formula; space group; theory; result
Ga₃Zr₂; Fdd2, No. 43; r2SCAN; "mean on site force constant (Zr) 154 N/m; mean on site force constant (Ga) 117 N/m"
Ti3P-type Ta₃Si; -; r2SCAN; "mean on site force constant (Ta) 222 N/m; mean on site force constant (Si) 246 N/m"
KYW; C2/c, No. 15; r2SCAN; "mean on site force constant (K) 38 N/m; mean on site force constant (Y) 210 N/m; mean on site force constant (W) 826 N/m; mean on site force constant (O) 260 N/m"
RhZnCuO₄; Imma, No. 74; r2SCAN; "mean on site force constant (Cu) 251 N/m; mean on site force constant (Zn) 147 N/m; mean on site force constant (Rh) 543 N/m; mean on site force constant (O) 211 N/m"